Simulation summary

With SCAN, we obtain for Hf2TiO6 in P-3m1 (on the lattice of Hf2ZrO6) an orientationally averaged effective hole mass (harmonic average) of 0.696 m₀.
With PBE+D3(BJ), we obtain for MgZnO2 in Cm, No. 8 (-1.5% biaxial strain in the (001) plane) an orientationally averaged effective hole mass (harmonic average) of 0.861 m₀.
With PW91, we obtain for GeHf2O6 in C222 (+2% biaxial strain in the (100) plane) (remark: doubtful) an orientationally averaged effective hole mass (harmonic average) of 2.829 m₀.
Calculations on rutile titanium(IV) oxide in P42/mnm, No. 136 (at 6 GPa) with DFT (PBEsol) yield an orientationally averaged effective hole mass (harmonic average) of 2.506 m₀. In experiments on TiO2 (anatase, I41/amd) at ambient pressure, the hole mass is 0.8 m_e (298 K).
Calculations on AgBi2S3Br in P21/m, No. 11 (-1.2% uniaxial strain along [100]) with MS2 yield an orientationally averaged effective hole mass (harmonic average) of 0.640 m₀.
Calculations on W3MoO12 in I4mm, No. 107 with RPBE (remark: doubtful: the gap is so narrow that the bands may be inverted) yield an orientationally averaged effective hole mass (harmonic average) of 1.660 m₀.
With DFT (PBEsol), we obtain for Ba3Ti2SnO9 in P4/mmm, No. 123 (remark: doubtful) an orientationally averaged effective hole mass (harmonic average) of 1.358 m₀.
With DFT (PBEsol), we obtain for BaSrTi2O6 in P4/mmm (-0.5% uniaxial strain along [001]) (remark: doubtful) an orientationally averaged effective hole mass (harmonic average) of 1.137 m₀.
Calculations on HgZnGa4S8 in C2, No. 5 (at 6 GPa) with revPBE yield an orientationally averaged effective hole mass (harmonic average) of 0.417 m₀.
With DFT (PBEsol), we obtain for SiCO4 in C2, No. 5 (remark: doubtful) an orientationally averaged effective hole mass (harmonic average) of 5.715 m₀.
Calculations on K2TaNbO6 in P4/mmm, No. 123 (+3% shear strain between [110] and [001]) with DFT (PBE) (remark: doubtful) yield an orientationally averaged effective hole mass (harmonic average) of 1.455 m₀.
Calculations on WMo3S8 in Pmm2, No. 25 with GFN1-xTB (tight binding) (remark: doubtful: it relaxed to a cell whose proportions differ from the given one's by over 8%) yield an orientationally averaged effective hole mass (harmonic average) of 0.942 m₀, a modulus of rigidity (Hill average) of 27.94 GPa, a VRH Young's modulus of 71.86 GPa and a Hill-averaged Poisson ratio of 0.286.
Calculations on ScGaAlN3 in I4mm, No. 107 (-3% biaxial strain in the (001) plane) with DFT (PBE) yield an orientationally averaged effective hole mass (harmonic average) of 0.321 m₀.
With DFT (LDA), we obtain for PbZnS2 in R3m, No. 160 an orientationally averaged effective hole mass (harmonic average) of 0.555 m₀.
With PBE+D3(BJ), we obtain for MoSSe in P-6m2, No. 187 (+4.5% shear strain between [11-20] and [1-100]) an orientationally averaged effective hole mass (harmonic average) of 0.786 m₀, an energy relative to the unstrained structure of 9.398 meV per atom and a shear component of the stress tensor of 3.610 GPa.
Calculations on Ga4PAs3 in I-42m, No. 121 (-3% biaxial strain in the (001) plane) with DFT (PBE) yield an orientationally averaged effective hole mass (harmonic average) of 0.098 m₀, an energy relative to the unstrained structure of 16.00 meV per atom and a mean biaxial stress (tension positive) of -3.773 GPa.
Calculations on ZrSi5N8 in I-4, No. 82 with DFT (LDA) (remark: doubtful) yield an orientationally averaged effective hole mass (harmonic average) of 1.604 m₀.
Calculations on HfZr2SnO8 in I-4, No. 82 with DFT (PBEsol) yield an orientationally averaged effective hole mass (harmonic average) of 1.496 m₀.
Calculations on InB2N2P in Amm2 with r2SCAN+rVV10 (remark: doubtful) yield an orientationally averaged effective hole mass (harmonic average) of 0.474 m₀.
With DFT (LDA), we obtain for RbSO2F (rubidium fluorosulfite) in P21/m, No. 11 (+2% biaxial strain in the (001) plane, other dimensions held) (remark: doubtful) an orientationally averaged effective hole mass (harmonic average) of 4.356 m₀.
Calculations on YNbO4 in I-4m2 with DFT (PBEsol) yield an orientationally averaged effective hole mass (harmonic average) of 2.801 m₀.
Calculations on Hf3N2O3 in Cmcm, No. 63 with DFT (PBE) yield an orientationally averaged effective hole mass (harmonic average) of 0.940 m₀.
Calculations on Hf3Si3N8 in P31c, No. 159 with DFT (PBEsol) yield an orientationally averaged effective hole mass (harmonic average) of 1.089 m₀.
Calculations on Na2FeO3 in Cmc21, No. 36 (-0.5% biaxial strain in the (001) plane) with DFT (PBEsol) (remark: doubtful: the gap is so narrow that the bands may be inverted) yield an orientationally averaged effective hole mass (harmonic average) of 1.908 m₀.